Computed values

r2SCAN + Boltzmann transport with a constant relaxation time gives LaAuIn [P-62m, No. 189] (relaxed using the r2SCAN functional) (remark: this method missed its lab check on Hall coefficients for a constant mean free path; so anisotropic that a polycrystal's value can lie far from the mean) a 295 K ordinary Hall coeff. (low field, B along a, − for electrons, + for holes) of 5.05 ×10⁻¹⁰ m³/C, an ordinary Hall coefficient R_0 in the low-field limit (T = 295 K, H ∥ c, negative for electrons) of 25.8 ×10⁻¹⁰ m³/C and an orientationally averaged weak-field ordinary Hall coefficient at 295 K of 12.0 ×10⁻¹⁰ m³/C.